Simulation summary

| compound | space group | case | functional | remark | result |
|---|---|---|---|---|---|
| PdCu2Sn4 | R-3m | (10-11) surface, 7.3 Å film | LDA | - | work function φ 4.31 eV |
| SrCaSSe | No. 160 | neutral Vac<sub>Se</sub>, supercell size: 28 atoms, reference: pure elements | MACE-MPA-0 (machine-learned potential) | - | formation enthalpy 4.55 eV |
| BaSi<sub>7</sub>P<sub>10</sub> | No. 1 | Se<sub>P</sub> (site 3 of 10), 1-in-20 replacement | SOGGA | doubtful: it includes the strain energy of another functional's geometry | energy of substitution 0.29 eV |
| Sr2PtNSb | P4/mmm | Y substituting for Sr, 1 in 12 | LDA | doubtful: it includes the strain energy of another functional's geometry | energy of substitution -0.12 eV |